Simulation summary

Mg8LaZn4 (space group No. 12), Li-for-Mg substitution (Li_Mg) (12-fold site), 1 out of 16 by rev-vdW-DF2 (remark: doubtful) → density of states within about 0.4 eV of the Fermi energy 0.375 states/eV per atom